Pb3P6O6N8 (P-3)
functional: hybrid DFT (HSE06)
calculated band gap: 4.0 eV

NaPuMoO4(SO4) (I-4)
functional: hybrid DFT (HSE06)
calculated band gap: 2.8 eV

Sr5Bi2O2 (P4/mmm)
functional: hybrid DFT (HSE06)
calculated band gap: 1.2 eV

Cs4NpPu3Se8 (R-3m)
functional: hybrid DFT (HSE06)
calculated band gap: 1.8 eV